formula & system & theory & remark & relative change in area per atom [%] \\
\hline
HfZrTaS6 & Br substituting for S (next to 1 Hf and 2 Zr) in a sheet, 1 in 18 & r²SCAN & doubtful: the cells may differ in a second way, such as a distortion that only some of them made, so their differences needn't come from the stated change & 0.447 \\